DFT results

crystal & symmetry & case & method & result \\
\hline
Ba2AgO(PO4) & Pbcm & - & HSE06 & computed electronic band gap 3.5 eV \\
LaTh2NbO8 & I-42m & (112) surface & r2SCAN & specific surface energy 1.0 J/m2 \\